First-principles data

When Cs3Rb2Ca2As3 (Imm2) is calculated with DFT-PBE, the mean distance from Cs to its 11 nearest neighbours is 3.834 Å.